DFT results

LAK ΔSCF on r²SCAN geometries run on amorphous phase of InGaZnO4 (3 K/ps quench), Zn atom (with a share of the trapped electrons; neighbours O at 1.97, 1.99 and 2.17 Å; nearest metal Ga at 2.66 Å; 1.49 Å from the defect) at an O vacancy (charge 0; the missing O was bonded to 1 Ga and 2 Zn; nearest metals Zn at 1.5 Å, Ga at 1.7 Å, Zn at 1.9 Å, Zn at 3.2 Å and Zn at 3.5 Å) (remark: not checked against measurements; a learned potential made the glass) finished: ΔBE(Zn 2p) relative to the Zn mean in the defect-free film = 0.14 eV
r²SCAN+rVV10 with HSE06 band edges run on 2H-MoSe2, As(Mo) defect (remark: a further charge may be stable; this method missed its lab check) finished: lowest value of q among the stable charge states = -1 e
PBEsol ΔSCF on r²SCAN+rVV10 geometries run on β-Si3N4(0001) with 6.0 NH2 and 6.0 NH per nm², Si atom (in C4H13N2Si; bonded to H and 2 N, and to N of the surface) of the adsorbed product of the step N-H* + SiH(NMe2)3 → N-SiH(NMe2)2* + HNMe2, coverage 0.67 per nm² (remark: not checked against measurements; the product may have lower forms) finished: core-level Si 2p3/2 binding-energy shift (relative to Si bonded to H and 3 N in gaseous SiH(NMe2)3) = -1.08 eV
r²SCAN + spin-orbit coupling + Boltzmann transport with a constant relaxation time run on Y2Ir3Ge5 in Ibam, r2SCAN structure, axes c < a < b (remark: the same calculation in r2SCAN missed its lab check on Hall coefficients for a constant mean free path) finished: initial slope dρ_H/dB of the ordinary Hall resistivity for B ∥ a at 295 K (negative if electron-like) = 5.44 ×10⁻¹⁰ m³/C, ordinary RH at 295 K (H ∥ b, low-field limit, negative if electron-like) = 0.114 ×10⁻¹⁰ m³/C, ordinary weak-field Hall coefficient at 295 K with the field along the c axis (negative for electron-like carriers) = 19.0 ×10⁻¹⁰ m³/C, orientationally averaged weak-field ordinary Hall coefficient at 295 K = 8.18 ×10⁻¹⁰ m³/C
transition-state theory on HSE06-D3(BJ)//r²SCAN+rVV10 with a ωB97M-V cluster correction run on Ge(111) with one H atom bonded to every first-layer Ge atom, reaction Ge-H* + MoO2Cl2 → Ge-MoO2Cl* + HCl (ligand exchange on a hydrogen-ended surface), 1.25 nm² surface cell (remark: not checked against measurements) finished: decadic logarithm of the rate per available site in 1/s, from the gas phase over the barrier, at 1 Torr and 100 °C = -10.7, decadic logarithm of the rate per available site in 1/s, from the gas phase over the barrier, at 1 Torr and 200 °C = -8.2, decadic logarithm of the rate per available site in 1/s, from the gas phase over the barrier, at 1 Torr and 300 °C = -6.5, decadic logarithm of the rate per available site in 1/s, from the gas phase over the barrier, at 1 Torr and 400 °C = -5.3, log₁₀ of the first-order rate constant for reaction from the adsorbed state, in s⁻¹, at 100 °C = -4.5, log₁₀ of the first-order rate constant for reaction from the adsorbed state, in s⁻¹, at 200 °C = -0.9
DFT (LDA) run on rutile TiO2/GeO2 (001) superlattice, alternating 3 and 3 cation planes, zero stress, space group Amm2, ideal rutile axes with a ≤ b (remark: the same calculation in r2SCAN+rVV10 missed its lab check; the cell is polar, so this may be a frozen ferroelectric's response; undoped rutile TiO2 comes out much too soft) finished: soft phonon frequency for polarization along a = 119 1/cm, ω_soft (E ∥ b) = 119 1/cm, frequency of the soft mode polarized along c = 387 1/cm, ratio of the soft-mode dielectric strength to the ionic permittivity along a = 0.25, fraction of the b-axis ionic permittivity due to the soft mode = 0.25, soft-mode fraction of the ionic dielectric constant along c = 0.82
PBEsol on r²SCAN+rVV10 geometries run on perovskite-type SrTiO3 in which yttrium replaces 1 of the titanium atoms and fluorine replaces 1 of the oxygen atoms in 8 formula units, lowest-energy config. found, stress = 0, SG P1, pseudocubic a ≤ b ≤ c (remark: not checked against measurements) finished: average Born effective charge of Sr along the a axis = 2.52 e, average Born effective charge of Sr along the b axis = 2.52 e, mean strontium Born dynamical charge along c = 2.57 e, average Born effective charge of Ti along the a axis = 6.30 e, average Born effective charge of Ti along the b axis = 6.18 e, mean titanium Born dynamical charge along c = 5.81 e
transition-state theory on r²SCAN+rVV10 (no better than guessing on published processes) run on Cu2O(100) representing native copper oxide (bridging OH density 5.6 nm⁻²) versus a-SiO2 (OH density 4.1 nm⁻²), initial uptake of MoCl5 after the inhibitor acetic acid (100 Pa; a layer with a one-molecule gap in each cell wherever it stays), p_precursor = 10 Pa (remark: this method missed its lab check on sticking probabilities; first steps on ideal surfaces, not a film's selectivity; one patch of a glass that a learned potential made; the slab has a lower form; this approach missed its lab check on selectivity; uptake on oxidised Cu may be too high) finished: log₁₀ of the uptake selectivity ratio, oxidized Cu over SiO2, at 250 °C = 6.4